HSE gives a Ru_i center in alpha-aluminium oxide (charge +3, spin 1/2, about C1 symmetry, nucleus: Al with 6 O at 1.80 to 2.12 Å, 3.49 Å from the atom with the most spin) (remark: the isotropic part lacks core polarization) a ²⁷Al principal hyperfine constant A_ii (smallest in magnitude) of 6.11 MHz, an aluminum-27 A-tensor principal value ranked second by magnitude of 6.27 MHz and a largest-magnitude principal component of A(²⁷Al) of 9.21 MHz.